Calculated properties

When the Rh interstitial (Rh<sub>i</sub>) in beta-silicon nitride in P6<sub>3</sub>/m (0 charge state, S = 1/2, symmetry close to C1) is calculated with PBEsol on HSE06 geometries, the total net spin on nitrogen atoms is 0.19 electrons, the total net spin on rhodium atoms is 0.81 electrons and the total net spin on silicon atoms is 0.00 electrons. We ran HSE06 on N on O's site next to Sc on Zr's site in monoclinic ZrO2 in P21/c (charge +1, spin 1/2, on the O site with 3 Zr at a mean 2.09 Å, about C1 symmetry) and found that its total net spin on nitrogen atoms is 0.79 electrons, its total net spin on oxygen atoms is 0.20 electrons, its total net spin on scandium atoms is 0.00 electrons and its total net spin on zirconium atoms is 0.01 electrons.